| formula | space group | case | method | remark | result |
|---|---|---|---|---|---|
| Ba3ZrFe2O9 | P-3m1 | Ca substituting for Ba (site 2 of 2), 1 in 9 | r2SCAN+rVV10 | doubtful: the cells may differ in a second way, such as a distortion that only some of them made, so their differences needn't come from the stated change | largest local magnetic moment (spin contribution) 3.768 μB |
| nickel zinc arsenide Ni5Zn2As | I4/mmm, tetragonal | (100) surface plane, thickness t = 5.4 Å | DFT (LDA) | - | work function φ 4.88 eV |
| cesium rhodium selenide CsRhSe2 | R3m, rhombohedral | - | DFT (LDA) | - | direction-averaged hole mass mh (harmonic mean) 1.120 mₑ |
| Pd3Cu13 | Amm2 | - | DFT-HSE06 | - | electronic DOS in a window of about ±0.4 eV centered on the Fermi energy 0.212 states/eV per atom |
| cobalt digermanide (CoGe2) | I4/mcm, tetragonal | (101) surface plane, thickness t = 9.4 Å | BLYP | - | work function φ 4.07 eV |
| Sn2Hf2S5Se3 | Pm, monoclinic | Sb-for-S substitution (Sb_S) (site 2 of 5), 1/10 substitution | r2SCAN+D3(BJ) | - | cell length a 6.371 Å; lattice parameter b 3.711 Å; c-axis lattice parameter 12.47 Å; mean dopant-site bond length (CN = 3) 2.936 Å; relative change in volume per atom 1.895 % |
| BaSrIrGa | R3m | (11-20) surface, 8.7 Å film | MS1 | - | work function φ 2.64 eV |
| Au-Cu-In compound AuCu3In | Imma, orthorhombic | - | DFT-r2SCAN | - | ΔHf -0.04 eV atom⁻¹ |